With transition-state theory on optB88-vdW//r²SCAN+rVV10, we obtain for the reaction [C2H3O2]* + Ru(acac)3 → acac* + [C2H3O2]Ru(acac)2* (Ru(acac)3 = tris(acetylacetonato)ruthenium) at a full inhibitor layer of acetic acid (bound by AcOH → C2H3O2* + ½ H2; 7.6 per nm²) on clean Ru(0001) surface (surface cell area 1.57 nm², p = 10 Pa) (remark: not checked against measurements; a structure isn't fully relaxed; a surface atom is drawn up, over an unknown barrier; from a constrained structure, not a true saddle; the final products' energy is unknown; with estimated vibrations) a log10 of the net rate per site in s⁻¹, ignoring competing reactions (150 °C) of -65.5, a log10 of the net rate per site in s⁻¹, ignoring competing reactions (250 °C) of -54.4 and a log10 of the net rate per site in s⁻¹, ignoring competing reactions (350 °C) of -46.8.
Calculations on bis(ethylcyclopentadienyl)ruthenium adsorbed on a full inhibitor layer of (dimethylamino)trimethylsilane (bound by SiMe3(NMe2) + H* → SiC3H9* + C2H7N; 3.1 per nm²) on hydroxylated monoclinic HfO2(-111), with 2.3 terminal OH and 2.3 bridging OH per nm² (1.31 nm² cell) with optB88-vdW//r²SCAN+rVV10 (remark: not checked against measurements; crowded by its periodic images) yield a molecular adsorption energy (negative if bound) of -0.86 eV.
With transition-state theory on rev-vdW-DF2//r²SCAN+rVV10, we obtain for H2 adsorbed on amorphous WO3 with 4.1 OH per nm² (a model of tungsten's native oxide), carrying the product of O-H* + Mo(NtBu)2(NMe2)2 → O-Mo(NtBu)2(NMe2)* + HNMe2 (supercell area of 1.46 nm²) (remark: not checked against measurements; one patch of a glass that a learned potential made; the precursor's own reaction is doubtful) a log10 of the rate constant of molecular desorption in s⁻¹ (350 °C) of 13.1 and a log10 of the rate constant of molecular desorption in s⁻¹ (450 °C) of 13.1.
With optB88-vdW//r²SCAN+rVV10, we obtain for the reaction [C6H5O]* + Ru(tmm)(CO)3 → [C6H5O]Ru(tmm)(CO)2* + CO (Ru(tmm)(CO)3 = tricarbonyl(trimethylenemethane)ruthenium) at a full inhibitor layer of phenol (bound by phenol → C6H5O* + H*; 1.7 per nm²), less one molecule per cell, on non-crystalline Si₃N₄ with 4.3 surface NH₂ and 4.3 surface NH per square nanometer (supercell area of 1.16 nm²) (remark: not checked against measurements; its edge-sharing tetrahedra may be unusually reactive; one patch of a glass that a learned potential made; the slab has a lower form) a reaction energy (from the separated reactants to the adsorbed products) of 0.72 eV and a reaction energy (from the separated reactants to the separated products) of 1.07 eV.
With transition-state theory on ωB97M-V//r²SCAN+rVV10, we obtain for the reaction O-H* + NiCp2 → O-Ni(C5H5)* + CpH (NiCp2 = bis(cyclopentadienyl)nickel) on SiOCH, modeled as methylated amorphous SiO₂ with 2.8 Si-CH₃ and 1.4 OH per nm² (surface cell area 1.45 nm², p = 10 Pa) (remark: r2SCAN+rVV10 missed its lab check on sticking probabilities; one patch of a glass that a learned potential made; the slab may have a lower form) a log10 of the net rate per site in s⁻¹, ignoring competing reactions (150 °C) of -3.8, a log10 of the net rate per site in s⁻¹, ignoring competing reactions (250 °C) of -3.2, a log10 of the net rate per site in s⁻¹, ignoring competing reactions (350 °C) of -2.7 and a log10 of the net rate per site in s⁻¹, ignoring competing reactions (450 °C) of -2.4.
Calculations on the reaction ZrCp(NMe2)3 → Zr(C5H5)(NMe2)2* + NMe2* (ZrCp(NMe2)3 = (cyclopentadienyl)tris(dimethylamido)zirconium) at a full inhibitor layer of butanethiol (bound by BuSH → C4H9S* + ½ H2; 6.1 per nm²) on bare W(110) (1.48 nm² cell, gas at 10 Pa) with transition-state theory on optB88-vdW//r²SCAN+rVV10 (remark: not checked against measurements; a surface atom is drawn up, over an unknown barrier; from a constrained structure, not a true saddle; with estimated vibrations) yield a log10 of the rate constant of the reaction from the adsorbed state in s⁻¹ (250 °C) of -86.0.
Calculations on the reaction [C7H6O]* + Ru(tmm)(CO)3 → [C7H6O]Ru(tmm)(CO)2* + CO (Ru(tmm)(CO)3 = tricarbonyl(trimethylenemethane)ruthenium) at a full inhibitor layer of benzaldehyde (bound by benzaldehyde → benzaldehyde*; 2.2 per nm²) on clean TiN(100) (supercell area of 1.78 nm²) with r²SCAN+rVV10 (remark: not checked against measurements; its electronic state is in doubt; other bonds change too) yield a reaction energy (from the separated reactants to the adsorbed products) of 0.66 eV.
With r²SCAN+rVV10, we obtain for H2O adsorbed on a full inhibitor layer of CF3COOH (bound by CF3COOH → C2O2F3* + ½ H2; 6.1 per nm²) on clean Cu(111) surface (supercell area of 1.48 nm²) (remark: includes a rearrangement of the surface) a change in the cell's dipole moment on adsorption (positive if its positive end points outward) of 0.13 e Å, a change in work function on adsorption of -0.16 eV, a zero-point correction to the adsorption energy of 0.11 eV and a harmonic entropy of adsorption (250 °C, 1 bar) of -159 J/(mol K).
With r²SCAN+rVV10, we obtain for the reaction O-H* + SiMe2(NMe2)2 → O-SiMe2(NMe2)* + HNMe2 (SiMe2(NMe2)2 = bis(dimethylamino)dimethylsilane) on OH-terminated amorphous Al₂O₃ (7.2 OH nm⁻²) (supercell area of 1.11 nm²) (remark: not checked against measurements; one patch of a glass that a learned potential made; the slab has a lower form) a reaction energy (from the separated reactants to the adsorbed products) of -1.60 eV and a desorption energy of the gaseous product of 0.49 eV.
With optB88-vdW//r²SCAN+rVV10, we obtain for the reaction MoO2Cl2 → MoO2Cl* + Cl* at a full inhibitor layer of butylphosphonic acid (bound by BuPO3H2 → PC4H10O3* + ½ H2; 4.8 per nm²), less one molecule per cell, on clean Pt(111) surface (supercell area of 1.67 nm²) (remark: not checked against measurements; the reference layer relaxed to a lower form) a reaction energy (from the separated reactants to the adsorbed products) of -1.27 eV.
With transition-state theory on r²SCAN+rVV10 (no better than guessing on published processes), we obtain for the initial uptake of methoxo(methyl)bis(methylcyclopentadienyl)hafnium with no inhibitor on bare Cu(111) versus 4H-SiC(0001), with one OH on each top Si atom (precursor partial pressure 10 Pa) (remark: this method missed its lab check on sticking probabilities; first steps on ideal surfaces, not a film's selectivity; the limits are for a further step that takes 1 s or no time; this approach missed its lab check on selectivity; uptake on Cu(111) may be too high; uptake on hydroxylated SiC may be too low) a lower limit of log10 of the uptake rate on Cu(111) over that on hydroxylated SiC (150 °C) of 9.0, a lower limit of log10 of the uptake rate on Cu(111) over that on hydroxylated SiC (250 °C) of 7.2, a lower limit of log10 of the uptake rate on Cu(111) over that on hydroxylated SiC (350 °C) of 6.3, a upper limit of log10 of the uptake rate on Cu(111) over that on hydroxylated SiC (150 °C) of 14.2, a upper limit of log10 of the uptake rate on Cu(111) over that on hydroxylated SiC (250 °C) of 12.2 and a upper limit of log10 of the uptake rate on Cu(111) over that on hydroxylated SiC (350 °C) of 10.5.
With transition-state theory on rev-vdW-DF2//r²SCAN+rVV10, we obtain for the reaction O-H* + CoCp2 → O-Co(C5H5)* + CpH (CoCp2 = bis(cyclopentadienyl)cobalt) on OH-terminated disordered RuO₂ layer on Ru(0001) at 3.8 OH/nm², modelling native ruthenium oxide (surface cell area 1.57 nm², p = 10 Pa) (remark: this method missed its lab check on sticking probabilities; an upper limit; crowded by its periodic images; its electronic state is in doubt; one patch of a glass that a learned potential made; the adsorbed molecule is an ion) a log10 of the net rate per site in s⁻¹, ignoring competing reactions (150 °C) of -9.8, a log10 of the net rate per site in s⁻¹, ignoring competing reactions (250 °C) of -5.4, a log10 of the net rate per site in s⁻¹, ignoring competing reactions (350 °C) of -2.5 and a log10 of the net rate per site in s⁻¹, ignoring competing reactions (450 °C) of -1.2.
Calculations on the reaction Mo(MeCp)(CO)2(NO) → Mo(CO)2(NO)* + MeCp* (Mo(MeCp)(CO)2(NO) = dicarbonyl(methylcyclopentadienyl)(nitrosyl)molybdenum) on amorphous MoO₃ with 4.1 OH/nm² (model of the native oxide on Mo) (supercell area of 1.46 nm²) with rev-vdW-DF2//r²SCAN+rVV10 (remark: r2SCAN+rVV10 missed its lab check on barriers; a lower path may exist; a structure isn't fully relaxed; one patch of a glass that a learned potential made; the saddle may be that of another motion) yield an activation barrier (from the adsorbed state) of 2.27 eV and a transition-state energy (relative to the separated reactants) of 1.33 eV.
With r²SCAN+rVV10, we obtain for MoO2Cl2 adsorbed on a full inhibitor layer of butanethiol (bound by BuSH + OH* → C4H9S* + H2O; 5.5 per nm²) on hydroxylated wurtzite ZnO(0001) (5.6 bridging OH/nm²) (supercell area of 1.44 nm²) (remark: not checked against measurements; the polar slab has an unscreened field) a molecular adsorption energy (negative if bound) of -0.33 eV.
With transition-state theory on HSE06-D3(BJ)//r²SCAN+rVV10, we obtain for the reaction O-[C3H9Si]* + HfCl4 → O-HfCl3* + [C3H9Si]Cl at a full inhibitor layer of (dimethylamino)trimethylsilane (bound by SiMe3(NMe2) + H* → SiC3H9* + C2H7N; 2.8 per nm²), less one molecule per cell, on wurtzite CoO(0001) with 5.7 bridging OH per nm² (a model of cobalt's native oxide) (1.40 nm² cell, gas at 10 Pa) (remark: not checked against measurements; a higher saddle may lie on the way; from a constrained structure, not a true saddle; with estimated vibrations) a log10 of the rate constant of the reaction from the adsorbed state in s⁻¹ (250 °C) of -11.2.
Calculations on the reaction O-H* + Ru(EtCp)(dmpd) → O-Ru(dmpd)* + EtCpH (Ru(EtCp)(dmpd) = (2,4-dimethylpentadienyl)(ethylcyclopentadienyl)ruthenium) on amorphous Ta2O5 with 4.7 OH per nm² (1.27 nm² cell, gas at 10 Pa) with transition-state theory on rev-vdW-DF2//r²SCAN+rVV10 (remark: this method missed its lab check on sticking probabilities; one patch of a glass that a learned potential made; the product can fall back, so it assumes a further step that takes 1 s; the saddle may be that of another motion; the slab has a lower form) yield a log10 of the net rate per site in s⁻¹, ignoring competing reactions (150 °C) of -9.3, a log10 of the net rate per site in s⁻¹, ignoring competing reactions (250 °C) of -9.6, a log10 of the net rate per site in s⁻¹, ignoring competing reactions (350 °C) of -7.6 and a log10 of the net rate per site in s⁻¹, ignoring competing reactions (450 °C) of -6.1.
With r²SCAN+rVV10, we obtain for an inhibitor layer of aniline (bound by aniline → C6H6N* + H*, opening a bond of the surface) on Si₀.₅Ge₀.₅(100) with Si-OH and Ge-H on every dimer, zigzagging between the two sides of the row (0.8 molecules per nm² in a 1.22 nm² surface cell) (remark: this layer may not form) a highest occupied level of the slab (relative to vacuum) of -4.67 eV and a lowest unoccupied level of the slab (relative to vacuum) of -3.09 eV.
Calculations on the reaction Mo(CO)6 → Mo(CO)5* + CO* at a full inhibitor layer of 3-hexyne (bound by hexyne → C6H9* + ½ H2; 3.3 per nm²) on clean Mo(110) surface (supercell area of 1.54 nm²) with r²SCAN+rVV10 (remark: an unconfirmed saddle) yield a reacting Mo-C distance at the transition state (shorter of two) of 2.60 Å and a reacting Mo-C distance at the transition state (longer of two) of 2.86 Å.
Calculations on the reaction C4H9S* + H2O → BuSH + OH* at a full inhibitor layer of butanethiol (bound by BuSH → C4H9S* + H*; 5.1 per nm²) on clean C54-TiSi₂(001) (supercell area of 1.57 nm²) with RPBE//r²SCAN+rVV10 (remark: r2SCAN+rVV10 missed its lab check on layers' densities and losses; a higher saddle may lie on the way; the slab has a lower form) yield an activation barrier (from the adsorbed state) of 0.45 eV and a transition-state energy (relative to the separated reactants) of 0.73 eV.
Calculations on the reaction Ru(chd)(C6H5)* + H2 → RuH(C6H5)(chd·H)* on Cu2O(100) with 5.6 bridging OH per nm² (a model of copper's native oxide), carrying the product of Ru(C6H6)(chd) → C12H13Ru* + H* (by C-H scission, and then H2O leaves to the gas, taking the surface's OH with it) (supercell area of 1.43 nm²) with HSE06-D3(BJ)//r²SCAN+rVV10 (remark: not checked against measurements; a barrierless path may exist; a lower path may exist; the precursor's own reaction is doubtful) yield an activation barrier (from the adsorbed state) of 1.71 eV and a transition-state energy (relative to the separated reactants) of 1.59 eV.